Calculated properties

At the scalar-relativistic PBE0 level, an isolated pair of neutral Be and Br atoms (lowest electronic state found, head-on collision, by centre-of-mass energy) (remark: not checked against measurements) shows a r_min at 1000 eV of 0.3261 Å and a r_min at 3000 eV of 0.1929 Å.
According to scalar-relativistic Hartree-Fock, an isolated K⁰–W⁰ atom pair (collision: head-on, energy: CM frame, electronic state: lowest found) (remark: not checked against measurements; lacks spin-orbit coupling, which matters here) has a r_min at 1 eV of 2.605 Å, a r_min at 3 eV of 2.196 Å, a r_min at 10 eV of 1.757 Å, a r_min at 30 eV of 1.430 Å and a r_min at 100 eV of 1.103 Å.
At the scalar-relativistic r²SCAN level, an isolated Ne⁰–La⁰ atom pair (collision: head-on, energy: CM frame, electronic state: lowest found) (remark: not checked against measurements; r2SCAN's free La atom has a configuration that isn't the lowest in CCSD(T)) shows a r_min at 1 eV of 2.173 Å, a r_min at 3 eV of 1.901 Å, a r_min at 10 eV of 1.578 Å, a r_min at 30 eV of 1.271 Å and a r_min at 100 eV of 0.970 Å.
According to scalar-relativistic LDA, an isolated Mg⁰–Bi⁰ atom pair (collision: head-on, energy: CM frame, electronic state: lowest found) (remark: not checked against measurements) has a r_min at 300 eV of 0.815 Å, a r_min at 1000 eV of 0.569 Å and a r_min at 3000 eV of 0.3935 Å.